{"compound": "BaAg2GeSeS3", "space_group": "P1", "method": "r2SCAN+rVV10", "elastic constant C44 [GPa]": 18.6, "elastic constant C55 [GPa]": 17.3, "elastic constant C66 [GPa]": 21.1, "elastic constant C14 [GPa]": -5.1, "elastic constant C15 [GPa]": 7.1, "elastic constant C16 [GPa]": -9.0}
{"compound": "CaLa2Te3", "space_group": "Immm", "method": "r2SCAN+rVV10", "total DOS at the Fermi energy calculated with SOC [per eV per atom]": 0.50}
{"compound": "Ca3Pd2Ga2", "space_group": "Pbcm", "method": "r2SCAN", "electronic DOS at the Fermi energy [per eV per atom]": 0.41}
{"compound": "K2AgFeF6", "space_group": "Fm-3m", "method": "r2SCAN+U", "net spin moment [μ_B/atom]": 0.00}
{"compound": "Y2AuGa3", "space_group": "Cm", "method": "r2SCAN", "elastic constant C44 [GPa]": 61.3, "elastic constant C55 [GPa]": 40.3, "elastic constant C66 [GPa]": 63.2, "elastic constant C15 [GPa]": 9.0, "elastic constant C25 [GPa]": 13.4, "elastic constant C35 [GPa]": 11.9}
{"compound": "Zr4AuGe", "space_group": "P4/mcc", "method": "r2SCAN", "Zr 4d partial density of states at the Fermi level per eV per Zr atom": 1.14, "Au 5d partial density of states at the Fermi level per eV per Au atom": 0.17, "Ge 4s partial density of states at the Fermi level per eV per Ge atom": 0.029, "Ge 4p partial density of states at the Fermi level per eV per Ge atom": 0.14}
{"compound": "aluminate sodalite Sr4Al6WO16", "space_group": "I-43m", "method": "GW (G0W0 from r2SCAN)", "calculated minimum direct energy gap [eV]": 6.62, "Z_VBM": 0.80, "quasiparticle weight at the conduction band minimum": 0.87, "calculated fundamental gap including spin–orbit effects [eV]": 6.62, "calculated minimum direct band gap with spin-orbit coupling [eV]": 6.62}
{"compound": "BaCu5As3", "space_group": "Cmcm", "method": "r2SCAN", "electronic DOS at the Fermi energy [per eV per atom]": 0.36}
{"compound": "Ca3NBr3", "space_group": "P21/m", "method": "r2SCAN+rVV10", "mean atoms-in-molecules (AIM) basin volume for Ca [Å^3]": 13.3, "mean atoms-in-molecules (AIM) basin volume for N [Å^3]": 22.6, "mean atoms-in-molecules (AIM) basin volume for Br [Å^3]": 35.8}
{"compound": "ScNiRh2", "space_group": "P4/mmm", "method": "r2SCAN", "elastic constant C11 [GPa]": 252, "elastic constant C12 [GPa]": 128, "elastic constant C13 [GPa]": 161, "elastic constant C33 [GPa]": 240, "elastic constant C44 [GPa]": 109, "elastic constant C66 [GPa]": 117}
{"compound": "Li4Zn(PO4)2", "space_group": "P21/c", "method": "r2SCAN shifted to the HSE06 gap", "refractive index n (λ → ∞)": 1.57, "ε_inf": 2.46, "589 nm refractive index": 1.58, "long-wavelength refractive-index anisotropy": 0.004, "birefringence at a wavelength of 589 nm": 0.005, "Abbe number": 80}
{"compound": "MgRh2Bi4", "space_group": "R-3m", "method": "r2SCAN+rVV10", "Rh 4d orbital occupancy per atom": 8.5, "Rh 4d-band center vs. EF (occupied states) [eV]": -2.21, "Bi 6s orbital occupancy per atom": 1.8, "Bi 6s-band center vs. EF (occupied states) [eV]": -10.98, "Bi 6p orbital occupancy per atom": 3.3, "Bi 6p-band center vs. EF (occupied states) [eV]": -3.05}